DFT results

formula, space group, system, theory, remark, isotropic ⁷⁵As hyperfine coupling a [MHz], axial ⁷⁵As hyperfine coupling b (A∥ = a + 2b) [MHz]
zinc-blende GaAs, F-43m, "complex of an As-on-Ga antisite and a Ga vacancy (AsGa–VGa), charge 0, spin 1/2, about C1 symmetry, nucleus: As with 3 Ga at 2.42 to 2.45 Å, 3.66 Å from the atom with the most spin", DFT-HSE06, probably depends on the cell's size; the isotropic part lacks core polarization; in a test radical the isotropic part was over 25% off the all-electron value, 76.0, 12.9